DFT results

crystal	symmetry	system	functional	remark	result
tetragonal moly disilicide (MoSi2)	I4/mmm	Co_{Mo} defect	RPBE	it's magnetic in only some functionals	local magnetic moment of the Co defect atom along the cell's 0.86 μB
antipolar orthorhombic (Pbca) ZrO2 with Sc on 6.25% of the cation sites and compensating vacancies on 1.56% of the O sites	-	clamped to the polar phase's (111) plane at +1% biaxial strain, in its own lowest orientation, one quasi-random Zr30Sc2O63 cell	LDA	not checked against measurements	energy relative to the polar Pca21 film -6.7 meV per formula unit
clean CoSi2(111) surface with Si–Co–Si trilayer termination	-	F atom (in BF2; bonded to B; one of 2 alike) of reacted BF3 (split into BF2 (on Co) and F (on Si)), adsorption density 0.91 nm⁻²	r²SCAN on r²SCAN+rVV10 geometries	other products may be lower	Bader charge of F (ground state) -0.85 e; Bader charge of F (with the core hole, counting its charge) -0.06 e; adsorbate's gain of Bader electrons with the core hole (which overstates the charge transfer) 0.60
InEt3 adsorbed on bare amorphous InGaZnO4	-	coverage 0.86 per nm², reacted: split into InC4H10 (on O) and C2H5 (on In), 1 In-C bond opened	rev-vdW-DF2//r²SCAN+rVV10	not checked against measurements; one small patch, and a learned potential made the glass; other products may be lower	reactive adsorption energy from the gas (negative if exothermic) -2.52 eV